Calculated properties

- cubic Th3NpO8 [I-43m]: DFT-r2SCAN (remark: the magnetic order is undecided) magnetic moment 0.25 μB/atom
- monoclinic Ag15Pt2Ir15S32 [P2/m]: DFT-r2SCAN magnetic moment 0.00 μB/atom
- rhombohedral TiNb3O6 [R-3]: DFT-r2SCAN magnetic moment 0.00 μB/atom
- orthorhombic CsDyCdS3 [Cmcm]: r2SCAN+rVV10 (remark: 4f moments left out) magnetic moment 0.00 μB/atom
- KLaBi2O5 [Pnma]: DFT-r2SCAN magnetic moment 0.00 μB/atom
- tetragonal Ta2N3 [P-4m2]: DFT-r2SCAN magnetic moment 0.00 μB/atom
- V3W2Bi2 [I4/mmm]: DFT-r2SCAN magnetic moment 0.00 μB/atom
- tetragonal Y2Nb3N [P4/nmm]: DFT-r2SCAN (remark: the magnetic order is undecided) magnetic moment 0.04 μB/atom
- orthorhombic TaNbBC [Cmcm]: DFT-r2SCAN magnetic moment 0.00 μB/atom
- tetragonal Sc7N9 [P4/mmm]: DFT-r2SCAN magnetic moment 0.00 μB/atom
- rhombohedral Pt5Te6 [R-3m]: r2SCAN+D4 magnetic moment 0.00 μB/atom
- orthorhombic Rh2Al5 [Ibam]: DFT-r2SCAN magnetic moment 0.00 μB/atom
- Ir5Be3Si2 [R-3m]: DFT-r2SCAN magnetic moment 0.00 μB/atom
- monoclinic Ba7GdZr2Ti6O23N [Cm]: DFT-r2SCAN (remark: the magnetic order is undecided) magnetic moment 0.17 μB/atom
- elpasolite Rb2NaGaF6: DFT-r2SCAN magnetic moment 0.00 μB/atom
- orthorhombic HfTa2WPbB4 [Immm]: DFT-r2SCAN magnetic moment 0.00 μB/atom
- monoclinic Cs2RbCuWSeS4 [P21/m]: r2SCAN+rVV10 magnetic moment 0.00 μB/atom
- monoclinic Na4Ag2MnCl8 [C2/m]: r2SCAN+rVV10 (remark: the magnetic order is undecided) magnetic moment 0.00 μB/atom
- monoclinic RbAlTh2Ti2O10 [P21/c]: DFT-r2SCAN magnetic moment 0.00 μB/atom
- orthorhombic Sr3Nd8Ni8Sb8Te3 [Imm2]: r2SCAN+rVV10 (remark: 4f moments left out) magnetic moment 0.00 μB/atom
- orthorhombic TaPd3 [Pmmn]: DFT-r2SCAN magnetic moment 0.00 μB/atom
- orthorhombic Zn2InAsSe2 [Imm2]: r2SCAN+rVV10 magnetic moment 0.00 μB/atom
- BiCu2BS4 [I-4]: DFT-HSE06 magnetic moment 0.00 μB/atom
- trigonal RaAg2GeS4 [P3121]: r2SCAN+rVV10 magnetic moment 0.00 μB/atom